Calculated properties

Task: estimate the MS1 result for Ni2CoSn in F-43m.
Answer: magnetic moment per atom 0.51 μB per atom

Q: What does PBEsol+SOC give for orthorhombic NbRuO$_4$ in Cmmm (lattice fixed to that of NbGeO$_4$)?
A: The magnetic moment per atom is 0.14 μB per atom.